Simulation summary

Formula; Symmetry; Functional; Result; experiment
BeSO4; Cc; DD-r2SCANH; computed band gap 11.78 eV; -
LuThPt2; C2/m; r2SCAN; volume 22.7 Å³ per atom; -
Os8Ni8Ta6Si7; No. 225; r2SCAN; net magnetic moment 0.00 μB per atom; -
LiBF4; I41/amd; HSE06; formation energy -3.06 eV per atom; LiBF4 (orthorhombic): formation enthalpy -1876 kJ/mol (298.15 K)